DFT results

r2SCAN+rVV10 on rescaled r2SCAN geometries predicts that Oᵢ in cubic iridium (Ir) [Fm3̄m, cubic] (in equilibrium with O₂ at 1 bar, compound phases excluded) (remark: the same calculation in r2SCAN missed its lab check on heats of solution) has a common logarithm of the equilibrium O-to-host atom ratio in solid solution at 100 °C of -35.0, a common logarithm of the equilibrium O-to-host atom ratio in solid solution at 400 °C of -21.6 and a common logarithm of the equilibrium O-to-host atom ratio in solid solution at 800 °C of -15.3.
r2SCAN+rVV10 on rescaled r2SCAN geometries gives Oᵢ in cubic molybdenum (Mo) [Im3̄m, cubic] (in equilibrium with H₂O and H₂ at 1 bar each, compound phases excluded) (remark: the same calculation in r2SCAN missed its lab check on heats of solution) a common logarithm of the equilibrium O-to-host atom ratio in solid solution at 100 °C of -27.6, a common logarithm of the equilibrium O-to-host atom ratio in solid solution at 400 °C of -15.5 and a common logarithm of the equilibrium O-to-host atom ratio in solid solution at 800 °C of -9.8.
PBEsol on rescaled r2SCAN geometries gives interstitial O in TiSi2 [Cmcm] (under 1 bar of O2, if no compound forms) (remark: not checked against measurements; beyond the dilute limit, so only a formal value) a common logarithm of the equilibrium O-to-host atom ratio in solid solution at 100 °C of 3.8, a common logarithm of the equilibrium O-to-host atom ratio in solid solution at 400 °C of -0.1 and a common logarithm of the equilibrium O-to-host atom ratio in solid solution at 800 °C of -1.9.
RPBE on rescaled r2SCAN geometries predicts that Oᵢ in cubic ruthenium monosilicide (RuSi) [Pm3̄m, cubic] (in equilibrium with H₂O and H₂ at 1 bar each, compound phases excluded) (remark: not checked against measurements) has a common logarithm of the equilibrium O-to-host atom ratio in solid solution at 100 °C of -57.9, a common logarithm of the equilibrium O-to-host atom ratio in solid solution at 400 °C of -32.7 and a common logarithm of the equilibrium O-to-host atom ratio in solid solution at 800 °C of -20.8.
PBEsol on rescaled RPBE geometries predicts that Oᵢ in hexagonal cobalt metal (Co) [P6₃/mmc, hexagonal] (FM order, P_O₂ = 1 bar, formation of compound phases not considered) (remark: the same calculation in RPBE missed its lab check on heats of solution) has a common logarithm of the equilibrium O-to-host atom ratio in solid solution at 100 °C of -3.3, a common logarithm of the equilibrium O-to-host atom ratio in solid solution at 400 °C of -3.9 and a common logarithm of the equilibrium O-to-host atom ratio in solid solution at 800 °C of -4.2.
r²SCAN predicts that interstitial O in Al3Sc [Pm-3m] (under 1 bar each of H2O and H2, if no compound forms) (remark: not checked against measurements; beyond the dilute limit, so only a formal value) has a common logarithm of the equilibrium O-to-host atom ratio in solid solution at 100 °C of 8.4, a common logarithm of the equilibrium O-to-host atom ratio in solid solution at 400 °C of 3.8 and a common logarithm of the equilibrium O-to-host atom ratio in solid solution at 800 °C of 1.8.
r²SCAN gives O bound to a monovacancy in cubic aluminium (Al) [Fm3̄m, cubic] (vacancies in thermal equilibrium, H₂O and H₂ partial pressures of 1 bar each, neglecting compound formation) (remark: not checked against measurements; beyond the dilute limit, so only a formal value) a common logarithm of the equilibrium O-to-host atom ratio in solid solution at 100 °C of 6.8, a common logarithm of the equilibrium O-to-host atom ratio in solid solution at 400 °C of 3.2 and a common logarithm of the equilibrium O-to-host atom ratio in solid solution at 800 °C of 1.7.
PBEsol on rescaled r2SCAN geometries predicts that interstitial O in HfN [Fm-3m] (under 1 bar of O2, if no compound forms) (remark: not checked against measurements) has a common logarithm of the equilibrium O-to-host atom ratio in solid solution at 400 °C of -3.1 and a common logarithm of the equilibrium O-to-host atom ratio in solid solution at 800 °C of -3.8.
RPBE on rescaled r2SCAN geometries gives Oᵢ in cubic nickel monoaluminide (NiAl) [Pm3̄m, cubic] (in equilibrium with O₂ at 1 bar, compound phases excluded) (remark: not checked against measurements) a common logarithm of the equilibrium O-to-host atom ratio in solid solution at 800 °C of -2.3.
r2SCAN+rVV10 on rescaled r2SCAN geometries predicts that O bound to a monovacancy in hexagonal ruthenium metal (Ru) [P6₃/mmc, hexagonal] (equilibrium vacancies, 1 bar O₂, compound formation excluded) (remark: not checked against measurements) has a common logarithm of the equilibrium O-to-host atom ratio in solid solution at 100 °C of -23.9, a common logarithm of the equilibrium O-to-host atom ratio in solid solution at 400 °C of -15.2 and a common logarithm of the equilibrium O-to-host atom ratio in solid solution at 800 °C of -11.1.
r²SCAN predicts that Oᵢ in cubic AlIr [Pm3̄m, cubic] (in equilibrium with H₂O and H₂ at 1 bar each, compound phases excluded) (remark: not checked against measurements; the real crystal is probably full of vacancies, unlike this ideal one) has a common logarithm of the equilibrium O-to-host atom ratio in solid solution at 100 °C of -47.3, a common logarithm of the equilibrium O-to-host atom ratio in solid solution at 400 °C of -26.9 and a common logarithm of the equilibrium O-to-host atom ratio in solid solution at 800 °C of -17.3.
PBEsol on rescaled r2SCAN geometries predicts that Oᵢ in hexagonal tungsten monocarbide (WC) [P6̄m2, hexagonal] (in equilibrium with H₂O and H₂ at 1 bar each, compound phases excluded) (remark: not checked against measurements) has a common logarithm of the equilibrium O-to-host atom ratio in solid solution at 100 °C of -64.7, a common logarithm of the equilibrium O-to-host atom ratio in solid solution at 400 °C of -37.2 and a common logarithm of the equilibrium O-to-host atom ratio in solid solution at 800 °C of -24.3.
PBEsol on rescaled r2SCAN geometries predicts that O trapped at a vacancy in Nb [Im-3m] (vacancies in equilibrium, under 1 bar of O2, if no compound forms) (remark: not checked against measurements; beyond the dilute limit, so only a formal value) has a common logarithm of the equilibrium O-to-host atom ratio in solid solution at 100 °C of 22.4, a common logarithm of the equilibrium O-to-host atom ratio in solid solution at 400 °C of 10.7 and a common logarithm of the equilibrium O-to-host atom ratio in solid solution at 800 °C of 5.4.
RPBE on rescaled r2SCAN geometries predicts that interstitial O in RuAl [Pm-3m] (under 1 bar each of H2O and H2, if no compound forms) (remark: not checked against measurements) has a common logarithm of the equilibrium O-to-host atom ratio in solid solution at 100 °C of -27.9, a common logarithm of the equilibrium O-to-host atom ratio in solid solution at 400 °C of -16.4 and a common logarithm of the equilibrium O-to-host atom ratio in solid solution at 800 °C of -10.9.
r²SCAN predicts that Oᵢ in hexagonal AlCTi₂ [P6₃/mmc, hexagonal] (in equilibrium with H₂O and H₂ at 1 bar each, compound phases excluded) (remark: not checked against measurements; beyond the dilute limit, so only a formal value) has a common logarithm of the equilibrium O-to-host atom ratio in solid solution at 100 °C of 20.9, a common logarithm of the equilibrium O-to-host atom ratio in solid solution at 400 °C of 10.4 and a common logarithm of the equilibrium O-to-host atom ratio in solid solution at 800 °C of 5.7.
RPBE on rescaled r2SCAN geometries gives Oᵢ in cubic purple gold (AuAl₂) [Fm3̄m, cubic] (in equilibrium with O₂ at 1 bar, compound phases excluded) (remark: not checked against measurements; beyond the dilute limit, so only a formal value) a common logarithm of the equilibrium O-to-host atom ratio in solid solution at 100 °C of 14.9, a common logarithm of the equilibrium O-to-host atom ratio in solid solution at 400 °C of 6.7 and a common logarithm of the equilibrium O-to-host atom ratio in solid solution at 800 °C of 2.9.